First-principles data

- Mg4VN4 (P-43m), +2.4% biaxial strain in the (110) plane, other dimensions held: LAK electronic density of states near the Fermi level (within about 0.2 eV) 0.270 states/eV per atom, spin polarization ratio near the Fermi energy 100 %, largest local magnetic moment (spin contribution) 1.145 Bohr magnetons
- SbTe4 (No. 124): revTPSS (remark: doubtful) electronic density of states near the Fermi level (within about 0.2 eV) 0.340 states/eV per atom
- TiNb2N3 (No. 139): SCAN electronic density of states near the Fermi level (within about 0.2 eV) 0.452 states/eV per atom
- CaCu2Bi2 (No. 164): DFT-LDA electronic density of states near the Fermi level (within about 0.2 eV) 0.367 states/eV per atom
- HgF (P63mc): r2SCAN+D3(BJ) electronic density of states near the Fermi level (within about 0.2 eV) 0.265 states/eV per atom, mean carrier speed at the Fermi energy 7.437 10⁵ m/s, total energy with respect to the I4/mmm structure 349.5 meV/atom
- LaAgV2O6 (P4/mmm), at 8 GPa: LAK electronic density of states near the Fermi level (within about 0.2 eV) 0.233 states/eV per atom, largest local magnetic moment (spin contribution) 1.053 Bohr magnetons
- PtAuCu2Zn4 (No. 47): GGA-PBE electronic density of states near the Fermi level (within about 0.2 eV) 0.278 states/eV per atom
- AuPb2Ga2 (No. 41), on the lattice of AuPb2Sn2: GGA-PBE electronic density of states near the Fermi level (within about 0.2 eV) 0.511 states/eV per atom